Simulation summary

Compound, Symmetry, Case, Method, Remark, Result
Al7BN8, Cm, "As-for-Al substitution (AsAl), ordered alloy, 4-fold N-coordinated 4b site, mean host bond length 1.90 Å, pure-element chemical potentials", r2SCAN with HSE06 band edges, not checked against measurements, formation energy with Fermi level in mid gap 4.69 eV; most stable charge with Fermi level in mid gap 2 e
bare amorphous InGaZnO4, -, "N atom (in C2H6N; bonded to 2 C, and to Ga of the surface) of reacted Ti(NMe2)4 (split into C6H18N3Ti (on O and Zn) and C2H6N (on Ga)), coverage 0.86 per nm²", r2SCAN on r2SCAN+rVV10 geometries, "one small patch, and a learned potential made the glass; other products may be lower", "Bader charge of N (ground state) -1.28 e; Bader charge of N (with the core hole, counting its charge) -1.19 e; adsorbate's gain of Bader electrons with the core hole (which overstates the charge transfer) 0.24"
polar orthorhombic (Pca21) ZrO2 with Sc on 6.25% of the cation sites and V on 6.25% of the cation sites, -, "stress-free, one quasi-random Zr28Sc2V2O64 cell", DFT (PBEsol), -, mean static permittivity (at fixed strain) 36.2; static permittivity along the long axis a (at fixed strain) 31.6; static permittivity along b (at fixed strain) 35.6; static permittivity along the polar axis c (at fixed strain) 41.4
In4Rh2Zr5, Pbam, "after r2SCAN structural relaxation, unit cell with c < a < b", PBEsol + Boltzmann transport with a constant mean free path, the same calculation in r2SCAN missed its lab check; so anisotropic that a polycrystal's value can lie far from the mean, apparent carrier density from the size of the mean Hall coefficient at 295 K 0.278 ×10²² cm⁻³; Hall mobility at 295 K per nm of mean free path 6.48 cm²/(V s)
"slab model of the orthorhombic Pca21 Hf0.5Zr0.5O2 (111) surface (free-standing, 3 cation layers)", -, "Ps along c, interleaved Hf and Zr atomic layers, each surface carrying 4 H2O and the positive one donating 1 H⁺ to the negative one, counts per 45 Å² cell", r2SCAN+rVV10, not checked against measurements, spacing between cation layers 1 and 2 (counted from the polarization's positive face) 2.952 Å; spacing between cation layers 2 and 3 (counted from the polarization's positive face) 2.939 Å
diamond-cubic Ge, Fd-3m, interstitial Zn, hybrid DFT (HSE06), a lower state may be missing; this method missed its lab check, lowest stable charge 0.00 e
gaseous NiCl2(SMe2), -, -, PBE0-D3(BJ), -, energy of the broken-symmetry singlet relative to the triplet 38.8 kJ/mol
a-InGaZnO (In:Ga:Zn = 2:1:3), -, "O atom (bonded to 3 In and 1 Zn; 3.76 Å from the defect) at interstitial H (charge -1; as a hydroxyl; nearest metals Zn at 2.5 Å, Zn at 2.5 Å, Zn at 2.6 Å, In at 2.7 Å and In at 2.7 Å)", LAK on r2SCAN geometries, "such values missed their lab check; a learned potential made the glass; metals trap two of the electrons, and in HSE06 such forms are almost never as stable as charge +1; includes a lasting rearrangement of the glass; the sign means little, as η is near 1", quadrupole coupling C_Q of ¹⁷O -2.49 MHz
bare W(110), -, "reaction HfCp(NMe2)3 → C11H22HfN3* + H* (by C-H scission; HfCp(NMe2)3 = (cyclopentadienyl)tris(dimethylamido)hafnium) at a full inhibitor layer of methanethiol (bound by MeSH → CH3S* + ½ H2; 8.1 per nm²), 1.48 nm² cell", optB88-vdW//r2SCAN+rVV10, not checked against measurements, "transition-state energy (relative to the separated reactants) 2.99 eV; activation barrier (from the adsorbed state) 3.89 eV; shift of the transition-state energy by the inhibitor (inhibited less uninhibited surface, each at its best site) 5.51 eV"
Cu, Fm-3m, "Mo-N pair (Mo on Cu's site and interstitial N), 108-site supercell", DFT (r2SCAN), -, Mo-N distance (in the most stable configuration found) 1.84 Å
amorphous In-Ga mixed oxide with a molar In-to-Ga ratio of 3:1, -, "O atom (bonded to 4 In; 3.85 Å from the defect) at an O vacancy (charge +2; the missing O was bonded to 2 In and 2 Ga; nearest metals In at 2.2 Å, Ga at 2.4 Å, In at 2.5 Å, Ga at 2.6 Å and Ga at 3.4 Å)", LAK on r2SCAN geometries, such values missed their lab check; a learned potential made the glass; includes a lasting rearrangement of the glass, quadrupole coupling C_Q of ¹⁷O -1.34 MHz
a regular In-O bond near the interface of amorphous Al2O3 on amorphous InGaZnO4, -, "3.3 Å into the amorphous InGaZnO4 from interface 2, total charge 0, reaction: In-O + H2 → In-H + H-O", DFT (r2SCAN), one path at one site in one model; may include a change elsewhere in the stack; the products have a lower arrangement; not checked against measurements, energy of the final state relative to the neutral site alone and H2 in the gas 1.06 eV
amorphous SiO2 film surface with an areal OH density of 4.1/nm², -, "bis(cyclopentadienyl)dihydridomolybdenum adsorbed on a full inhibitor layer of (dimethylamino)trimethylsilane (bound by SiMe3(NMe2) + H* → SiC3H9* + C2H7N; 2.8 per nm²), less one molecule per cell,, supercell area of 1.45 nm²", transition-state theory on ωB97M-V//r2SCAN+rVV10, not checked against measurements; one patch of a glass that a learned potential made; the slab has a lower form; with estimated vibrations, Arrhenius activation energy of molecular desorption (250 °C) 0.68 eV; log10 of the rate constant of molecular desorption in s⁻¹ (150 °C) 8.9; log10 of the rate constant of molecular desorption in s⁻¹ (250 °C) 10.5; log10 of the rate constant of molecular desorption in s⁻¹ (350 °C) 11.5
carbon, Fd-3m, "substitutional F (FC), M_tot = 1 μ_B at q = +2, M_tot = 0 μ_B at q = +1", hybrid DFT (HSE06), may be a broken-symmetry spin state; such energies were too low in their lab check, vertical emission energy if radiative (electron capture at charge +2) 4.93 eV; vertical photoionization energy (electron release from charge +1) 5.25 eV; vertical photoionization energy (hole release from charge +2) 0.37 eV
tetragonal strontium titanate, I4/mcm, "Cu-for-Ti substitution (CuTi), charge -2, spin 1/2, about C1 symmetry, nucleus: Cu with 6 O at 1.98 to 2.11 Å, part of the defect and with the most spin", DD-PBE0 on HSE06 geometries, some of the distortion may be the host's own, net spin on the atom (in its Voronoi cell) 0.751 electrons
SiO adsorbed on Ir(111), -, -, rev-vdW-DF2, this method missed its lab check, "adsorption energy (negative if bound) -2.95 eV; formation energy (against H2O(g), SiH4(g) and H2(g)) -1.64 eV"
Sb substituting for one Si atom in the outermost atomic layer of Si-terminated IrSi(011), -, b < a < c setting, BEEF-vdW on rescaled rev-vdW-DF2 geometries, the same calculation in rev-vdW-DF2 missed its lab check on pure metals, "substitution energy (Sb taken from gaseous SbH3 minus 3/2 H2, Si returned to solid Si) -1.59 eV"
a-InGaZnO (In:Ga:Zn = 3:1:2), -, "O atom (neighbours In at 2.06 Å (which has 4 O), In at 2.07 Å (5 O), In at 2.17 Å (5 O); 2.08 Å from the defect) at an O vacancy (charge +2; the missing O was bonded to 2 In and 1 Ga; nearest metals In at 2.3 Å, In at 2.4 Å, Ga at 2.6 Å, Zn at 3.4 Å and Ga at 3.5 Å)", r2SCAN with half a core hole, such values missed their lab check; a learned potential made the glass, shift of the onset of the O K-edge absorption (relative to the same atom without the defect) -0.68 eV; shift of the centroid of the O K-edge absorption (relative to the same atom without the defect) -0.05 eV
elementary step CH3N(CH)CH3* + * → CH3N(C)CH3* + H* on Co(0001), -, -, r2SCAN+rVV10//rev-vdW-DF2, the same calculation in rev-vdW-DF2 missed its lab check, activation barrier from the adsorbed reactant 0.19 eV
AlF overlayer on RhAl(110) with both Al and Rh exposed, -, A = 1.01 nm², r2SCAN+rVV10//rev-vdW-DF2, not checked against measurements; the surface itself rearranges, mean adsorption energy per adsorbate (negative if bound) (8.9 per nm²) -3.39 eV
monoclinic zirconia, -, "As-for-Zr substitution (AsZr), charge -2, spin 1/2, about C1 symmetry, nucleus: O with 3 Zr at 2.05 to 2.16 Å, 2.91 Å from the atom with the most spin", hybrid DFT (HSE06), this charge is never the stable one, principal ¹⁷O hyperfine value (smallest in size) -10.3 MHz; principal ¹⁷O hyperfine value (middle in size) -10.4 MHz; principal ¹⁷O hyperfine value (largest in size) -13.8 MHz; core-polarization part of the isotropic ¹⁷O hyperfine coupling 0.58 MHz
4H-silicon carbide, -, "carbon–silicon divacancy (VC–VSi), 4H stacking, Q = 0 e, electron spin 1, lattice positions Si (hexagonal) and C (quasi-cubic), symmetry ≈ Cs", hybrid DFT (HSE06), the ground state is unsure, net spin on all the C atoms 1.89 electrons; net spin on all the Si atoms 0.11 electrons
amorphous In-Ga-Zn oxide (In:Ga:Zn = 2:1:1), -, "O atom (bonded to 2 In and 1 Ga; to 3 In and 1 Ga without the defect; 3.90 Å from the defect) at interstitial H (charge -1; as H on metal; nearest metals In at 1.7 Å, Zn at 2.3 Å, Ga at 3.0 Å, In at 3.4 Å and In at 3.4 Å)", DFT (r2SCAN), "not checked against measurements; a learned potential made the glass; usually not the lowest form at this charge; without the cell's charged background, about 0.2 eV higher per unit of positive charge; with the core hole its sign may differ", initial-state O 1s binding-energy shift (relative to its element's mean in the defect-free film) -0.42 eV; initial-state O 1s binding-energy shift (relative to the same atom without the defect) -0.47 eV
"fragmentation of surface-bound SiCl3N(C(CH3)(NCH3))(CH3) into SiCl3 and N,N'-dimethylacetamidinate (Me-amd) adsorbates on MnP-type RhSi(011) with silicon termination (lattice constants b < a < c)", -, "Me-amd: N,N'-dimethylacetamidinate", harmonic transition-state theory on r2SCAN+rVV10//rev-vdW-DF2, "the same calculation in rev-vdW-DF2 missed its lab check on barriers; a lower path, on which other bonds change too, may exist; only an estimate, as no saddle converged", "log10 of the backward rate constant in s⁻¹ (300 °C, per site at unit coverages) -10.0; log10 of the reaction probability per collision from the gas (300 °C) -5.8"